Calculations on As1 Ga1 In2 Sb2 in I-4m2 with GGA-PBEsol yield a shear modulus (VRH average) of 25.13 GPa, an E_VRH of 64.44 GPa, an elastic stiffness coefficient c11 of 86.94 GPa, an elastic stiffness coefficient c12 of 22.69 GPa, an elastic stiffness coefficient c13 of 37.82 GPa and an elastic stiffness coefficient c33 of 72.89 GPa.
With MACE-MPA-0 (machine-learned potential), we obtain for YSbO3 in R3m a shear modulus (VRH average) of 26.95 GPa, an E_VRH of 71.81 GPa, an elastic stiffness coefficient c11 of 150.9 GPa, an elastic stiffness coefficient c12 of 85.55 GPa, an elastic stiffness coefficient c13 of 36.41 GPa and an elastic stiffness coefficient c33 of 80.53 GPa.
Calculations on Br6 Cs2 Pu1 in P-3m1 with GGA-PBEsol yield a shear modulus (VRH average) of 5.15 GPa, an E_VRH of 13.46 GPa, an elastic stiffness coefficient c11 of 24.53 GPa, an elastic stiffness coefficient c12 of 8.99 GPa, an elastic stiffness coefficient c13 of 5.53 GPa and an elastic stiffness coefficient c33 of 18.00 GPa.
Calculations on Ge5Si3C6 in Cm with PET-MAD-S 1.6 (machine-learned potential) yield a shear modulus (VRH average) of 112.9 GPa, an E_VRH of 272.1 GPa, a Poisson's ratio (Voigt–Reuss–Hill average) of 0.205, a Vickers hardness (empirical model) of 17.05 GPa, a polycrystalline longitudinal elastic wave velocity v_l of 7.921 km s⁻¹ and a transverse sound velocity v_t of the polycrystalline aggregate of 4.826 km s⁻¹.